First-principles data

one-shot HSE06 on r2SCAN+rVV10 orbitals and geometries predicts that a freestanding Hf0.5Zr0.5O2 membrane with (101) faces and 8 cation layers, derived from the polar oIII polymorph (Pca2_1) (polar axis c, Hf and Zr in alternate planes, with 2 H2O taken up on each face per 37 Å² cell) (remark: this method missed its lab check; it may have no barrier to the lower form; sensitive to the arrangement of H; only metastable; the k-mesh can miss a band edge) has a bulk-referenced IP on the negative side of the polarization of 7.67 eV.
one-shot HSE06 on r2SCAN+rVV10 orbitals and geometries predicts that a free-standing (101) film of 6 cation layers cut from rutile (P42/mnm) TiO2 (2×1 cell, with 1 × (O replaced by 2 Cl) on each face per 50 Å² cell) (remark: this method missed its lab check; the k-mesh can miss a band edge) has an ionization energy from the bulk VBM averaged over both surfaces of 8.79 eV.
one-shot HSE06 on r2SCAN+rVV10 orbitals and geometries predicts that a slab model of the antipolar orthorhombic Pbca ZrO2 (010) surface (free-standing, 6 cation layers) (indexed on a 10.1 × 5.3 × 5.1 Å cell, with 2 HF taken up on each face per 51 Å² cell) (remark: not checked against measurements; sensitive to the arrangement of H; the k-mesh can miss a band edge) has a mean IE of the two faces of 8.44 eV, a mean electron affinity of the two faces of 2.96 eV and a calculated VBM–CBM gap (counting any surface states) of 5.49 eV.
one-shot HSE06 on r2SCAN+rVV10 orbitals and geometries predicts that the 6-cation-layer rutile (P42/mnm) TiO2(110) slab in vacuum (2×1 cell, bare, doped with 1 Y for Ti and 1 interstitial H per 38 Å² cell, dopants in the second cation layer) (remark: not checked against measurements; the k-mesh can miss a band edge) has an IE (dopant-side face) of 8.46 eV and a VBM depth below the far-side vacuum level of 8.27 eV.
one-shot HSE06 on r2SCAN+rVV10 orbitals and geometries predicts that a freestanding HfO2 membrane with (111) faces and 6 cation layers, derived from the polar oIII polymorph (Pca2_1) (polar axis c, with 1 × (OH⁻ added on the positive face and H⁺ added on the negative face), doped with 2 Gd for Hf and 1 O vacancy per 45 Å² cell, dopants in the outermost cation layer at the polarization's positive face) (remark: not checked against measurements; includes a lasting rearrangement of the host; sensitive to the arrangement of H; the k-mesh can miss a band edge; 4f levels left out) has an ionisation energy of the positively polarised face of 6.70 eV, an ionization potential of the negatively polarized surface of 7.06 eV, a P+ surface electron affinity of 0.89 eV, a χ (P⁻ surface) of 1.25 eV and a calculated VBM–CBM gap (counting any surface states) of 5.81 eV.
one-shot HSE06 on r2SCAN+rVV10 orbitals and geometries gives an unsupported (101) nanosheet comprising 6 cationic layers of t-ZrO2 (P42/nmc) (indexed on a 3.6 × 3.6 × 5.2 Å cell, bare, doped with 1 Ta for Zr and 1 N for O per 45 Å² cell, dopants in the middle layers) (remark: not checked against measurements; the k-mesh can miss a band edge) an E_vac − E_VBM at the surface with the higher E_vac of 7.81 eV, an ionization energy of the surface with the lower vacuum level of 7.71 eV, a higher-vacuum-level-side electron affinity of 2.55 eV, an electron affinity χ at the face with the lower vacuum level of 2.45 eV and a calculated VBM–CBM gap (counting any surface states) of 5.27 eV.
one-shot HSE06 on r2SCAN+rVV10 orbitals and geometries predicts that a freestanding HfO2 membrane with (111) faces and 5 cation layers, derived from the centrosymmetric Pbcn polymorph (indexed on a 4.9 × 5.7 × 5.2 Å cell, at -1.5% biaxial strain, bare) (remark: not checked against measurements; it may have no barrier to the lower form; only metastable; the k-mesh can miss a band edge) has an E_vac − E_VBM at the surface with the higher E_vac of 8.01 eV, an ionization energy of the surface with the lower vacuum level of 7.87 eV, a higher-vacuum-level-side electron affinity of 2.24 eV and an electron affinity χ at the face with the lower vacuum level of 2.10 eV.